DFT results

1. TiHfO4 (P2_1/m), (010) surface plane, 3.6 Å film: WC electron affinity 4.08 eV
2. InGaAlAs3 (P3m1), (11-20) surface, 10.4 Å film: hybrid DFT (HSE06) electron affinity 3.96 eV
3. Sb2Se2Te (R-3m), sheet, 3 layers: r2SCAN+rVV10 electron affinity 4.63 eV
4. MoSeTe, atomically thin sheet: HSE06@PBE (remark: doubtful) electron affinity 3.83 eV
5. MoSSe (Pnma), sheet, 3 layers: r2SCAN+D3(BJ)-ATM electron affinity 4.15 eV
6. Cd4S3Se (P3m1), (11-20) surface, 10.6 Å film: DFT (r2SCAN) electron affinity 4.24 eV
7. ThGeO4 (I41/amd), (100) surface, 10.9 Å film: DFT-PBEsol electron affinity 3.40 eV
8. GaInN2 (R-3m), (11-20) surface plane, 9.4 Å film: DFT (r2SCAN) electron affinity 4.76 eV
9. NbTaO5 (P2_1/m), (010) surface plane, 9.6 Å film: DFT-PBE electron affinity 4.10 eV
10. SnTiS4, (110)-cut slab, about 8 Å thick (on the ordered crystal's own axes), with Te for the outermost S: DFT-PBEsol electron affinity 5.49 eV
11. cotunnite-type CaH2 (Pnma), (010) surface plane, 3.5 Å film: DFT-PBE electron affinity 1.70 eV
12. wurtzite AlP (P63mc), (10-10) surface, 10.0 Å film: DFT-PBEsol electron affinity 3.98 eV
13. In3PSb2 (Imm2), (010) surface, 13.4 Å film: HSE06+D3(BJ) electron affinity 3.89 eV
14. WS3 (P4/ncc), atomically thin sheet, 2 layers: hybrid DFT (HSE06) electron affinity 4.58 eV
15. 2H beta-GaSe, atomically thin sheet, 4 layers: DFT (LDA) electron affinity 4.50 eV; vs expt.: GaSe (phase not stated): electron affinity = 3.35 eV
16. AlGaO3 (R3c), (11-20) surface plane, 4.9 Å film: DFT-PBEsol electron affinity 4.78 eV
17. BiLi3 (P6_3/mmc), (0001) surface plane, 12.8 Å film: r2SCAN+D3(BJ) electron affinity 2.03 eV
18. SnSi5 (I-4m2), (100) surface, 7.9 Å film, hydrogen-capped: HSE06@PBE electron affinity 3.33 eV
19. GaAlIn4As6 (Cm), (010) surface plane, 18.9 Å film: DFT (r2SCAN) electron affinity 4.17 eV
20. 3R-MoS2, atomically thin sheet, 3 layers: DFT (LDA) (remark: doubtful) electron affinity 4.64 eV; vs expt.: MoS2 (P63/mmc): electron affinity = 4 eV
21. TiGeO4 (Cmmm), (010) surface plane, 6.4 Å film: r2SCAN+rVV10 electron affinity 6.06 eV
22. wurtzite ZnSe (P6_3mc), (10-10) surface plane, 3.4 Å film: DFT-PBEsol electron affinity 3.43 eV; vs expt.: ZnSe (cubic, F-43m): electron affinity = 4.09 eV
23. InSc2YN4 (I-4m2), (100) surface plane, 6.9 Å film: DFT (r2SCAN) electron affinity 2.62 eV
24. Si2GeSn (R3m), (11-20) surface plane, 6.1 Å film, hydrogen-capped: DFT-PBE electron affinity 3.18 eV
25. Pt2SSe3 (Pm), atomically thin sheet, 2 layers: r2SCAN+rVV10 (remark: doubtful) electron affinity 4.50 eV
26. Sn3SSeTe (P3m1), (11-20) surface, 6.4 Å film: DFT (r2SCAN) electron affinity 3.97 eV
27. Ga4PAsSb2 (Cm), (010) surface plane, 8.3 Å film: RPBE electron affinity 3.69 eV
28. GaInSSe (R3m), atomically thin sheet, 2 layers: r2SCAN+D3(BJ) (remark: doubtful) electron affinity 4.83 eV
29. BaThTe4 (C2/m), (110) surface, 17.1 Å film: r2SCAN+D4 electron affinity 4.71 eV
30. ZnCd2S2Se (I-4m2), (100) surface plane, 6.1 Å film: DFT-PBEsol electron affinity 4.07 eV
31. K3P (P6_3/mmc), (0001) surface plane, 20.3 Å film: DFT-PBE electron affinity 1.87 eV
32. SnGeSe4, sheet: RPBE+D3 electron affinity 5.17 eV